Calculated properties

Calculations on the initially bare ($\bar{1}$11) surface of monoclinic HfO$_2$ with sulfur replacing 1.5 oxygen atoms per square nanometer (periodic surface cell, 1.31 nm² in area) with r²SCAN+rVV10 yield a vacuum level shift relative to the unmodified surface, referenced to the electrostatic potential deep in the slab of 0.48 eV.

Calculations on Si(100)-(2×1), with one Cl on each dimer atom, after replacing 1.7 Cl per nm² by F (1.18 nm² cell) with r²SCAN+rVV10 (remark: this method missed its lab check on level shifts) yield a vacuum level shift relative to the unmodified surface, referenced to the electrostatic potential deep in the slab of 0.11 eV.